[r²SCAN] Cu3NiO6 (Cmmm), (131) surface: surface formation energy = 1.1 J/m²
[r²SCAN] MnRhGe (Pnma, No. 62), (100)-oriented surface: surface formation energy = 1.4 J/m²
[r²SCAN] TiCu24Al7 (Fm-3m, No. 225), (110)-oriented surface: surface formation energy = 1.6 J/m²
[r²SCAN] Mn4Sn3 (Pnma, No. 62), (103)-oriented surface: surface formation energy = 1.0 J/m²
[r²SCAN] ZnBe2Te3 (Cc, No. 9), (33-1)-oriented surface: surface formation energy = 0.4 J/m²
[r²SCAN] NaCu4Cd2Ga5 (P4/mbm, No. 127), (100)-oriented surface: surface formation energy = 0.6 J/m²
[GGA-PBEsol] Mg2RhPt2 (I4/mmm), (105) surface: surface formation energy = 1.5 J/m²
[r²SCAN] ordered Mg0.5Zn1.5NbIr (I-42d, No. 122), (103)-oriented surface (remark: perhaps lowered by a distortion): surface formation energy = 2.0 J/m²
[r²SCAN] Bi3Ti3O11 (Pn-3, No. 201), (110)-oriented surface: surface formation energy = 0.8 J/m²
[r²SCAN] Mn4ScN5 (C2/m, No. 12), (201)-oriented surface: surface formation energy = 1.3 J/m²
[r²SCAN] CsRb11(OCN)12 (C2, No. 5), (13-3)-oriented surface: surface formation energy = 0.2 J/m²
[r²SCAN] Sc2MgHfGa2B7 (R-3m, No. 166), (0001)-oriented surface: surface formation energy = 0.8 J/m²
[r²SCAN] KTlTa2Te2O12 (Imm2), (112) surface (remark: may be polar): surface formation energy = 1.1 J/m²
[GGA-PBEsol] Sc5Te6Se2 (C2/m, No. 12), (001)-oriented surface: surface formation energy = 0.0 J/m²
[r²SCAN] TiTaN3 (R-3, No. 148), (0001)-oriented surface: surface formation energy = 0.9 J/m²
[r²SCAN] Ba4Pb2Ga3Ta3O18 (Imm2, No. 44), (010)-oriented surface (remark: perhaps lowered by a distortion): surface formation energy = 1.1 J/m²
[r²SCAN] V3Co2B4 (Immm, No. 71), (101)-oriented surface: surface formation energy = 3.0 J/m²
[r²SCAN] MnNiSn (Cmcm), (112) surface: surface formation energy = 1.2 J/m²
[r²SCAN] La3ThNi4 (P3m1, No. 156), (0001)-oriented surface: surface formation energy = 0.4 J/m²
[r²SCAN] antiperovskite Sr3PbN, (111)-oriented surface (remark: perhaps lowered by a distortion): surface formation energy = 0.6 J/m²
[r²SCAN] ZnWN2 (P63mc, No. 186), (10-13)-oriented surface (remark: may be polar): surface formation energy = 2.2 J/m²
[r²SCAN] LaYMgO4 (I4mm), (110) surface: surface formation energy = 1.3 J/m²
[r²SCAN] YZr2VO8 (I-4, No. 82), (112)-oriented surface: surface formation energy = 1.3 J/m²
[r²SCAN] NiCu3 (Pm-3m, No. 221), (111)-oriented surface, no spin: surface formation energy = 1.7 J/m²